Simulation summary

r2SCAN gives an O atom (neighbours Ga at 1.85 Å (which has 4 O), Ga at 1.90 Å (4 O), Zn at 2.16 Å (4 O), Ga at 2.17 Å (4 O); 2.48 Å from the defect) at an O vacancy holding one H (charge 0; as H on metal; the missing O was bonded to 2 Ga and 1 Zn; nearest metals Ga at 1.8 Å, Zn at 2.0 Å, Ga at 2.2 Å, Ga at 2.6 Å and Ga at 2.8 Å) in amorphous Ga-Zn oxide (Ga:Zn = 5:1) (remark: a learned potential made the glass; this form is never the stable one in HSE06) a net s spin on the atom (in its PAW sphere) of 0.007 electrons and a net p spin on the atom (in its PAW sphere) of 0.030 electrons.
LAK on r²SCAN geometries gives an O atom (neighbours Ga at 1.85 Å (which has 4 O), In at 2.14 Å (4 O), Zn at 2.17 Å (4 O), Zn at 2.48 Å (5 O); 1.66 Å from the defect) at an O vacancy (charge +1; the missing O was bonded to 1 In, 1 Ga and 1 Zn; nearest metals In at 1.8 Å, Ga at 2.2 Å, Zn at 2.2 Å, Zn at 2.8 Å and Ga at 3.0 Å) in a-InGaZnO4 model prepared by cooling at 3 K/ps (remark: a learned potential made the glass; it may ionize in a larger cell; this form is never the stable one in HSE06) a net s spin on the atom (in its PAW sphere) of 0.009 electrons and a net p spin on the atom (in its PAW sphere) of 0.065 electrons.
r2SCAN gives a Zn atom (neighbours O at 1.96, 2.04, 2.12 and 2.19 Å; H at 1.70 Å; nearest metal Zn at 2.86 Å; 1.7 Å from the defect) at interstitial H (charge 0; as H on metal; nearest metals Zn at 1.7 Å, Zn at 1.7 Å, Zn at 2.6 Å, Zn at 3.3 Å and Ga at 3.4 Å) in amorphous In-Ga-Zn oxide (In:Ga:Zn = 1:3:6) (remark: a learned potential made the glass; the structure isn't a minimum in HSE06; this form is never the stable one in HSE06) a net s spin on the atom (in its PAW sphere) of 0.008 electrons, a net p spin on the atom (in its PAW sphere) of 0.011 electrons and a net d spin on the atom (in its PAW sphere) of 0.023 electrons.
HSE06 on r²SCAN geometries predicts that a Zn atom (neighbours O at 1.95, 1.96, 1.99 and 2.00 Å; nearest metal Zn at 3.04 Å; 2.65 Å from the defect) at interstitial H (charge 0; as H on metal; nearest metals Ga at 1.8 Å, Zn at 2.6 Å, Zn at 2.7 Å, Ga at 2.7 Å and In at 3.1 Å) in amorphous In-Ga-Zn oxide (In:Ga:Zn = 5:1:6) (remark: a learned potential made the glass; this form is never the stable one in HSE06) has a net s spin on the atom (in its PAW sphere) of -0.002 electrons, a net p spin on the atom (in its PAW sphere) of -0.002 electrons and a net d spin on the atom (in its PAW sphere) of 0.001 electrons.